DFT results

Compound, Symmetry, System, Functional, Remark, Result
Hf2CsGe2As2, I4/mmm, -, r2SCAN+rVV10, -, V/N 22.6 Å³/atom
IrLaRb3O6, P63/mmc, -, r2SCAN meta-GGA, -, formation enthalpy -1.81 eV/atom
LiCdTeBr, Pmn21, (100) surface, r2SCAN meta-GGA, -, surface energy per unit area 0.22 J/m²
W11HfSc7SbO48, P1, -, r2SCAN meta-GGA, -, magnetic moment 0.00 μB/atom
Sn5In2Ni9K2, P-3m1, -, r2SCAN+rVV10, -, modulus of rigidity (G) 26 GPa; tensile modulus 68 GPa
CsLa18O27, C2/m, -, r2SCAN meta-GGA, -, mass per unit volume 5.51 g/cm³; E_compound − E_competing phases 81 meV per atom; cohesive energy per atom 6.74 eV/atom; Fermi-level density of states 0.04 per eV per atom
B3ON2F, P212121, -, DD-r2SCANH, -, computed bandgap 7.98 eV
Ce2ThCmO8, P4/mmm, -, r2SCAN meta-GGA, -, formation enthalpy -3.65 eV/atom
IrRh2S4, P-1, spin-restricted, r2SCAN+rVV10, -, V/N 15.9 Å³/atom
CuMg(OH)4, P21/c, (10-3) surface, r2SCAN+U+rVV10, perhaps lowered by a distortion, surface energy per unit area 0.69 J/m²
Ti15Hf8PdO48, Cm, -, r2SCAN meta-GGA, -, magnetic moment 0.00 μB/atom
Ge4Se7F2, C2221, -, HSE06 hybrid DFT, -, computed minimum vertical gap between the valence and conduction bands 2.65 eV